When CuK6Si2O8 (P-1) is calculated with hybrid DFT (HSE06), the lattice constant a is 6.237 Å, the lattice constant b is 6.712 Å and the lattice constant c is 7.543 Å. We ran DFT (r2SCAN) on Al4NP3 (Cm) and found that its lattice constant a is 12.20 Å, its lattice constant b is 3.673 Å and its lattice constant c is 6.367 Å. When YCuTe2 (P2/m) is calculated with DFT (r2SCAN), the lattice constant a is 6.909 Å, the lattice constant b is 4.332 Å and the lattice constant c is 7.499 Å. We ran DFT (r2SCAN) on a substitutional Bi impurity at the Sn site (Bi(Sn)) (next to 4 Ge) in Si3Ge2Sn (Cm) (1 in 6) and found that its lattice constant a is 17.50 Å, its lattice constant b is 4.040 Å, its lattice constant c is 8.117 Å, its mean distance from the doped site to its 4 nearest neighbours is 2.709 Å and its change in volume per atom is 0.754 %. When a substitutional Cd impurity at the Ga site (Cd(Ga)) (next to 4 As) in ordered GaP0.375As0.375Sb0.25 (Amm2) (1 in 16) is calculated with DFT (r2SCAN), the lattice constant a is 4.009 Å, the lattice constant b is 8.095 Å, the lattice constant c is 23.11 Å, the mean distance from the doped site to its 4 nearest neighbours is 2.593 Å and the change in volume per atom is 1.198 %. We ran r²SCAN+D3(BJ) on ordered HfS0.5Se1.5 (P2/m) and found that its lattice constant a is 6.157 Å, its lattice constant b is 3.725 Å and its lattice constant c is 12.88 Å. We ran DFT (r2SCAN) on a substitutional Mn impurity at the Cr site (Mn(Cr)) in CrNaSe2 (P-3m1) (1 in 9) and found that its lattice constant a is 3.754 Å, its lattice constant c is 6.845 Å, its mean distance from the doped site to its 6 nearest neighbours is 2.611 Å and its change in volume per atom is 0.388 %. When IrAl15Pd16 (R3) is calculated with DFT (r2SCAN), the lattice constant a is 13.72 Å and the lattice constant c is 8.515 Å. We ran DFT (r2SCAN) on a substitutional Au impurity at the vanadium site (Au(V)) in C15 V2Ta (Fd-3m) (1 in 16) and found that its lattice constant a is 7.128 Å, its mean distance from the doped site to its 6 nearest neighbours is 2.593 Å and its change in volume per atom is 1.066 %. We ran DFT (PBEsol) on a substitutional Ir impurity at the Co site (Ir(Co)) in Ni2CoTi (P4/mmm) (1 in 8) and found that its lattice constant a is 3.524 Å, its lattice constant c is 3.650 Å, its mean distance from the doped site to its 12 nearest neighbours is 2.561 Å and its change in volume per atom is 1.359 %. When a substitutional Mg impurity at the Cu site (Mg(Cu)) in CuCa2O3 (Immm) (1 in 5) is calculated with DFT (r2SCAN), the lattice constant a is 3.241 Å, the lattice constant b is 3.788 Å, the lattice constant c is 12.20 Å, the mean distance from the doped site to its 4 nearest neighbours is 1.951 Å and the change in volume per atom is 0.701 %. We ran DFT (r2SCAN) on GaAu2CaGe (P4/nmm) and found that its lattice constant a is 4.319 Å, its lattice constant c is 10.87 Å, its density is 9.436 g/cm³, its mean distance to the nearest neighbour is 2.697 Å and its shortest distance between two atoms is 2.501 Å. When Au5Sb3 (Pmm2) is calculated with DFT (PBEsol), the lattice constant a is 7.610 Å, the lattice constant b is 7.612 Å and the lattice constant c is 2.932 Å. When Zn substituting for Ag (site 2 of 2) in Ag2PbSnCl6 (R3) (12.5% Zn) is calculated with DFT (PBEsol), the lattice constant a is 7.049 Å, the lattice constant c is 18.61 Å, the mean distance from the doped site to its 6 nearest neighbours is 2.573 Å and the change in volume per atom is 0.034 %. When ZnRhTi (Cmcm) is calculated with DFT (r2SCAN), the lattice constant a is 4.191 Å, the lattice constant b is 8.474 Å, the lattice constant c is 5.037 Å, the density is 8.027 g/cm³, the mean distance to the nearest neighbour is 2.574 Å and the mean distance from Zn to its 12 nearest neighbours is 2.758 Å. We ran hybrid DFT (HSE06) on a substitutional Re impurity at the Si site (Re(Si)) (4-fold site) in benitoite-type BaSi4O9 (1 in 8) and found that its lattice constant a is 6.479 Å, its lattice constant c is 9.532 Å, its mean distance from the doped site to its 4 nearest neighbours is 1.915 Å and its change in volume per atom is 2.722 %. We ran DFT (r2SCAN) on Al7Cu2NiPt2 (Cm) and found that its lattice constant a is 7.055 Å, its lattice constant b is 4.073 Å and its lattice constant c is 13.59 Å. We ran DFT (PBEsol) on a (001) film of Ba2PdGa2 (about 11 Å thick (on the ordered crystal's own axes)) and found that its lattice constant a is 4.347 Å, its lattice constant b is 12.34 Å, its mean distance to the nearest neighbour is 2.845 Å and its height between the outermost atoms is 8.314 Å. We ran hybrid DFT (HSE06) on Mo substituting for Ta in KNaLaTaO5 (P4/nmm) (1 in 4) and found that its lattice constant a is 5.796 Å, its lattice constant c is 8.295 Å, its mean distance from the doped site to its 5 nearest neighbours is 1.909 Å and its change in volume per atom is -0.454 %. We ran DFT (PBEsol) on PbMgSSe (P-6m2) (under +1.6% of biaxial strain in the (0001) plane (on the ordered crystal's own axes)) and found that its lattice constant a is 3.982 Å and its lattice constant c is 13.70 Å. We ran DFT (r2SCAN) on a substitutional Hf impurity at the Ta site (Hf(Ta)) in Ga2NbTa2 (P4/mbm) (1 in 12) and found that its lattice constant a is 6.890 Å, its lattice constant c is 3.509 Å, its mean distance from the doped site to its 6 nearest neighbours is 2.720 Å and its change in volume per atom is 0.747 %. We ran DFT (r2SCAN) on a substitutional Rh impurity at the In site (Rh(In)) in blue gold (In2Au) (1 in 16) and found that its lattice constant a is 6.526 Å, its mean distance from the doped site to its 4 nearest neighbours is 2.857 Å and its change in volume per atom is -2.392 %. When Al9Ga14InN15P9 (P31m) is calculated with DFT (r2SCAN), the lattice constant a is 5.909 Å and the lattice constant c is 22.69 Å. When In substituting for Zn in FrZnAs (P63/mmc) (1 in 8) is calculated with DFT (r2SCAN), the lattice constant a is 4.307 Å, the lattice constant c is 12.24 Å, the mean distance from the doped site to its 3 nearest neighbours is 2.613 Å and the change in volume per atom is 3.116 %. When a substitutional Y impurity at the La site (Y(La)) (13-fold site) in AgRhLa2Mg4 (Amm2) (1 in 8) is calculated with DFT (r2SCAN), the lattice constant a is 8.241 Å, the lattice constant b is 4.477 Å, the lattice constant c is 10.40 Å, the mean distance from the doped site to its 13 nearest neighbours is 3.398 Å and the change in volume per atom is -1.193 %. When Ca2Sc3Se6 (C2/m) is calculated with DFT (r2SCAN), the lattice constant a is 6.786 Å, the lattice constant b is 11.75 Å, the lattice constant c is 7.101 Å, the density is 4.262 g/cm³, the mean distance to the nearest neighbour is 2.766 Å and the β of the conventional cell is 108.6 °. We ran DFT (PBEsol) on Ge substituting for Ga (site 1 of 2) in Mn5ZnGa4 (P4/mmm) (5% Ge) and found that its lattice constant a is 2.676 Å, its lattice constant c is 17.75 Å, its mean distance from the doped site to its 12 nearest neighbours is 2.624 Å and its change in volume per atom is 0.130 %. When Na3LuCl6 (R-3) is calculated with DFT (r2SCAN), the lattice constant a is 6.968 Å and the lattice constant c is 18.37 Å. When a substitutional Fe impurity at the Co site (Fe(Co)) in CoLaAs2 (C2/m) (1 in 8) is calculated with DFT (r2SCAN) (remark: doubtful: the cells may differ in a second way, such as a distortion that only some of them made, so their differences needn't come from the stated change), the lattice constant a is 5.732 Å, the lattice constant b is 5.732 Å, the lattice constant c is 10.40 Å and the change in volume per atom is 0.775 %. We ran DFT (r2SCAN) on a substitutional Au impurity at the Pb site (Au(Pb)) (site 1 of 2) in Pb4MgS5 (C2/m) (1 in 12) and found that its lattice constant a is 7.065 Å, its lattice constant b is 4.043 Å, its lattice constant c is 17.23 Å, its mean distance from the doped site to its 6 nearest neighbours is 2.905 Å and its change in volume per atom is -1.445 %. We ran DFT (r2SCAN) on a substitutional Ba impurity at the La site (Ba(La)) in AlCu2LaMg (I-4m2) (1 in 5) and found that its lattice constant a is 4.225 Å, its lattice constant c is 11.29 Å, its mean distance from the doped site to its 16 nearest neighbours is 3.422 Å and its change in volume per atom is 1.872 %. When Rh substituting for Si in zinc-blende SiGe (F-43m) (1 in 16) is calculated with DFT (r2SCAN), the lattice constant a is 5.543 Å, the mean distance from the doped site to its 4 nearest neighbours is 2.389 Å and the change in volume per atom is -0.032 %.